At the r²SCAN+U level, CsAlVO(PO4)2·H2O in P21/c shows a magnetic moment per atom of 0.00 μB per atom.